Simulation summary

r²SCAN run on MnTi₄ [I4/m] finished: computed E_gap = 0.00 eV
HSE run on La2CoCrO6 [R-3] finished: enthalpy of formation = -2.77 eV atom⁻¹
DFT-LDA run on In4GaAlN6 [P3] (remark: doubtful: it includes the strain energy of another functional's geometry) finished: enthalpy of formation = -0.48 eV atom⁻¹
DFT-LDA run on Pt₂Mg [Fd3̄m] finished: cell volume per atom = 16.7 A^3/atom
r²SCAN run on Sn₄TlCa [Immm] finished: D_calc = 7.188 g cm⁻³, average nearest-neighbor distance = 3.168 angstrom, a = 5.432 angstrom, unit-cell parameter b = 6.539 angstrom, lattice constant c = 9.357 angstrom, average nearest-neighbor distance at the 10-coordinate Tl site = 3.461 angstrom
r²SCAN run on Cu3SbSe4 [Pmm2] finished: N(E) within ~0.4 eV of EF = 0.519 states/eV per atom, ΔE relative to the I4̄2m configuration = 64.80 meV atom⁻¹
DFT-LDA run on FeLuSi [Pnma] finished: N(E) within ~0.4 eV of EF = 0.985 states/eV per atom
MACE-MPA-0 (machine-learned potential) run on FeBi₂ScO₆ [R3̄] (remark: without LO-TO splitting) finished: highest-frequency Γ mode without LO–TO splitting = 611 cm-1
rev-vdW-DF2 run on NbSn2S3Te2Se [Cm] finished: cell volume per atom = 26.2 A^3/atom
GGA-PBEsol run on B₂SbAs [P4̄m2] finished: second-order elastic constant C13 = 67.88 GPa, second-order elastic constant C33 = 229.2 GPa, second-order elastic constant C44 = 118.7 GPa, Poisson's ratio (Hill) = 0.172, Vickers hardness predicted by an empirical model = 15.30 GPa, longitudinal wave velocity of the polycrystalline aggregate = 6.662 km s⁻¹
r²SCAN run on W₂NbTa₃C₃ [P3m1], 0% unlike-species pairs, P3m1 ordering finished: cell volume per atom = 13.4 A^3/atom
PET-OMAD-S (machine-learned potential) run on Ga₂AuPdZr₂ [P3m1], 50% unlike-species pairs, P3m1 ordering finished: cell volume per atom = 17.3 A^3/atom
rev-vdW-DF2 run on TaHf₄Se₅Te₅ [P3m1] finished: cell volume per atom = 26.7 A^3/atom
r²SCAN run on Al₅Pt₄Ir [P4/mmm] finished: N(E) within ~0.2 eV of EF = 0.351 states/eV per atom
HISS run on AlHf₃As [Cmcm] finished: N(E) within ~0.2 eV of EF = 0.454 states/eV per atom
GGA-PBEsol run on Au₃CuMn₂ [Cmmm], [001], [100] shear strain component = +1.2% finished: average nearest-neighbor distance = 2.719 angstrom, shortest Cu–neighbor distance in the first coordination shell = 2.719 angstrom, longest center-to-vertex distance in the Cu coordination polyhedron = 2.879 angstrom